Calculated properties

[r2SCAN] Pb3Ac [Pm-3m], (221) surface: surface energy = 0.56 J/m²
[r2SCAN] CaLa2Si2S2 [R-3m], (01-12) surface: surface energy = 0.87 J/m²
[r2SCAN] ScNbO4 [Pnc2], (111) surface: surface energy = 1.20 J/m²
[r2SCAN] GaNi3TeSe [P6_3mc], (0001) surface: surface energy = 0.08 J/m²
[r2SCAN+rVV10] S [R-3], (10-11) surface: surface energy = 0.15 J/m²
[r2SCAN+U] HfCrSbO6 [Pnc2], (013) surface: surface energy = 1.50 J/m²
[r2SCAN] SmNiB4 [Cmmm], (021) surface, no spin: surface energy = 1.88 J/m²
[r2SCAN] Hf5Te4 [I4/m], (110) surface: surface energy = 0.53 J/m²
[r2SCAN] Ti5Mg4N9 [C2/m], (10-3) surface: surface energy = 1.25 J/m²
[r2SCAN] LaGaTeO6 [P312], (2-1-12) surface: surface energy = 1.15 J/m²
[r2SCAN] Bi4AlGaCs4 [Pnma], (100) surface: surface energy = 0.18 J/m²
[r2SCAN] SmHfZr4GeNbO16 [P2221], (010) surface: surface energy = 1.07 J/m²
[r2SCAN] Y2Te3S2 [Cmcm], (010) surface: surface energy = 0.05 J/m²
[r2SCAN] MgW2O6 [P42/mnm], (110) surface: surface energy = 0.80 J/m²
[r2SCAN+rVV10] Ba2ZrTe2Se2 [Pbam], (201) surface: surface energy = 0.45 J/m²
[r2SCAN+rVV10] In2LiS4 [Fd-3m], (110) surface: surface energy = 0.29 J/m²
[PBEsol] Hg5Ba [P6/mmm], (0001) surface: surface energy = 0.46 J/m²
[r2SCAN] FeSbTe [P21/c], (001) surface: surface energy = 0.52 J/m²
[r2SCAN] YSiI [P-3m1], (0001) surface: surface energy = 0.02 J/m²
[r2SCAN] NbInS2 [P-6m2], (0001) surface: surface energy = 0.24 J/m²
[r2SCAN+rVV10] MoZnN2 [P6_3mc], (10-13) surface: surface energy = 2.53 J/m²
[r2SCAN+U] CrScTeO6 [P-31c], (2-1-14) surface: surface energy = 1.43 J/m²
[r2SCAN+rVV10] HgIn6Te4 [P-1], (10-2) surface: surface energy = 0.43 J/m²
[PBEsol] VTiO4 [Cmmm], (100) surface: surface energy = 0.41 J/m²